With r²SCAN, we obtain for monoclinic SrLaPrCo2ThO8(11-3) in #8 a surface energy of 0.91 J/m².
With HSE06, we obtain for tetragonal LiInZr2S6 in #141 a calculated band gap of 2.00 eV.
With r2SCAN+rVV10, we obtain for rhombohedral RbGa6Ge in #166 a net magnetic moment of 0.00 μB per atom.
With r²SCAN, we obtain for tetragonal FeAlN in #129 (remark: the magnetic order is undecided) a net magnetic moment of 0.95 μB per atom.
Calculations on Ti3C2As in P63/mmc (metal: Al) with r²SCAN yield a reduction limit against Al of 0.13 V and a capacity for Al of the first step of reduction of 166 mAh/g.
With DD-RSH-CAM with spin-orbit coupling, we obtain for trigonal SrNiTeO6 in #149 a calculated band gap of 4.79 eV.
Calculations on the (211) surface of CsCl-type CaPd in Pm-3m with r²SCAN yield a surface energy of 0.80 J/m².
With r²SCAN, we obtain for KCuSe in P63/mmc a bulk modulus of 40 GPa.
With r²SCAN, we obtain for orthorhombic GaSiAs in #44 a volume of 21.9 Å³ per atom.
With r²SCAN, we obtain for interstitial H in Mn2Co3Ni in Cmmm a binding energy of one added H atom of 0.17 eV, a volume that one added H atom takes up of 3.5 Å³, a change of the cell's net moment with one H atom added of 0.64 μB and a net moment lost on adding one H atom of -0.64 μB.
With r²SCAN, we obtain for alpha-YAl3(30-31) a surface energy of 1.29 J/m².
With r²SCAN, we obtain for rhombohedral Sc2NSe(11-20) in #166 (remark: on (11−20), N next to Sc, H to N) an energy of NH3's fragments side by side in r2SCAN of -2.54 eV.